With r²SCAN, we obtain for MnSrTeO6 (P312) a heat of formation of -2.05 eV per atom.

Calculations on Bi2CaIn4 (C2/m) with LDA (remark: doubtful: it includes the strain energy of another functional's geometry) yield a heat of formation of -0.18 eV per atom.

With r²SCAN, we obtain for Lu2Si2Se7 (C2/m) a heat of formation of -1.01 eV per atom.

Calculations on HgZn7Se7Te (P3m1) with GGA-PBEsol yield a heat of formation of -0.55 eV per atom.

With PET-OMat-S (machine-learned potential), we obtain for CoPtMn2 (I-4m2) a heat of formation of -0.10 eV per atom.

With WC, we obtain for ZrSrSbPO8 (Cm) (remark: doubtful: it includes the strain energy of another functional's geometry) a heat of formation of -2.38 eV per atom.

Calculations on Sc4IrCo3 (P4/mmm) with LDA (remark: doubtful: it includes the strain energy of another functional's geometry) yield a heat of formation of -0.57 eV per atom.

With AM05, we obtain for Zn4Sc3Si2 (P-62m) a heat of formation of -0.60 eV per atom.

Calculations on MgZrN2 (I41/amd) with PET-MAD-S 1.6 (machine-learned potential) yield a heat of formation of -1.67 eV per atom.

With GGA-PBEsol, we obtain for CrMn2Si (I4/mmm) (remark: doubtful) a heat of formation of -0.26 eV per atom.

Calculations on AgCuPt2Mn4 (C222) with HSE yield a heat of formation of -0.46 eV per atom.

Calculations on Hf3Sr4O10 (I4/mmm) with r²SCAN yield a heat of formation of -3.64 eV per atom.